Simulation summary

- hafnium oxide in Pca21, hydrogen interstitial (H_i), charge 0, spin 1/2, about C1 symmetry, nucleus: Hf with 7 O at 2.03 to 2.27 Å, 4.66 Å from the atom with the most spin: PBEsol on HSE06 geometries (remark: hardly checked against measurements for such a metal; this charge is never the stable one; the electron may be partly the host's own; the orbital term is left out, and may be large; the isotropic part lacks core polarization) isotropic hyperfine coupling constant of ¹⁷⁷Hf 21.0 MHz, axial part (A∥ − A_iso)/2 of the ¹⁷⁷Hf hyperfine tensor 0.71 MHz